First-principles data

With PET-OMat-S (machine-learned potential), we obtain for TiMo3Co8 (space group P-4m2) an E_form of -0.05 eV per atom.
Calculations on trigonal Zr2RuN3 (space group P-3m1, #164) with PBEsol yield an E_form of -1.23 eV per atom.
With r²SCAN, we obtain for monoclinic Ta2ScLaO8 (space group P2, #3) an E_form of -3.49 eV per atom.
Calculations on monoclinic V2CaGeO6 (space group Cc, #9) with PBE+U yield an E_form of -2.57 eV per atom.
With BLYP, we obtain for CsPt2Te3 (space group R-3m) an E_form of -0.61 eV per atom.
Calculations on rhombohedral PdFe (space group R-3m, #166) (ferromagnetic) with PBEsol yield an E_form of 0.04 eV per atom.
With PBEsol, we obtain for orthorhombic Hf2Au2Rb2PN3 (space group Fmm2, #42) (remark: doubtful) an E_form of -0.55 eV per atom.
With PBE+D3(BJ), we obtain for ZnSe2 (space group P-3m1) an E_form of -0.12 eV per atom.
With PBEsol, we obtain for In5NP3As (space group Imm2) an E_form of -0.08 eV per atom.
With LDA, we obtain for wurtzite HgS (space group P6_3mc, #186) (initial structure: wurtzite) an E_form of -0.46 eV per atom. Experiment gives HgS (P3121) a formation enthalpy of -58.2 kJ/mol (298 K, red form).
Calculations on tetragonal Cd3STe2 (space group I-4m2, #119) with PBE yield an E_form of -0.49 eV per atom.
Calculations on LaGdO2Te (space group P3m1) with MACE-MPA-0 (machine-learned potential) yield an E_form of -3.01 eV per atom.
With MACE-MPA-0 (machine-learned potential), we obtain for monoclinic AlMgNaSe3 (space group C2/c, #15) an E_form of -0.90 eV per atom.
With SevenNet-0+D3(BJ) (machine-learned potential), we obtain for rhombohedral BiSbSe3 (space group R3m, #160) (R3m ordering, 50% unlike pairs) an E_form of -0.36 eV per atom.
Calculations on tetragonal Sn2PbSrO6 (space group P4/mmm, #123) with MACE-MPA-0 (machine-learned potential) yield an E_form of -1.92 eV per atom.
With SevenNet-l3i5 (machine-learned potential), we obtain for Ta3CN2 (space group Imm2) (Imm2 order with 33% unlike pairs) an E_form of -0.85 eV per atom.
Calculations on monoclinic W7Ta (space group P2/m, #10) with LDA (remark: doubtful: it includes the strain energy of another functional's geometry) yield an E_form of -0.05 eV per atom.
With r²SCAN, we obtain for ZnMnSSe (space group R3m) (remark: doubtful: it includes the strain energy of another functional's geometry) an E_form of -0.78 eV per atom.
Calculations on rhombohedral SnZr2Hf2S10 (space group R-3m, #166) with LDA (remark: doubtful: it includes the strain energy of another functional's geometry) yield an E_form of -1.41 eV per atom.
With SevenNet-l3i5 (machine-learned potential), we obtain for trigonal Al7Ni3Co4 (space group P3m1, #156) an E_form of -0.14 eV per atom.
With LDA, we obtain for rhombohedral BiCd2Cl (space group R3m, #160) an E_form of -0.20 eV per atom.
With PET-OMat-S (machine-learned potential), we obtain for rhombohedral ordered Sn0.5Si2.5N4 (space group R-3m, #166) an E_form of -0.65 eV per atom.
With r²SCAN, we obtain for trigonal NiCoRuGe6 (space group P3m1, #156) (remark: doubtful: it includes the strain energy of another functional's geometry) an E_form of -0.06 eV per atom.
With r²SCAN, we obtain for orthorhombic Ni5PtFe2 (space group Pmmm, #47) (remark: doubtful: it includes the strain energy of another functional's geometry) an E_form of -0.17 eV per atom.